Calculated properties

Te lattice diffusion in face-centred cubic Ag | RPBE (remark: the same calculation in r2SCAN missed its lab check) | relative energy of substitutional Te, referenced to the most stable Te state there: 0.00 eV | energy of the Te_Ag–V_Ag pair relative to the most stable Te state there: 0.41 eV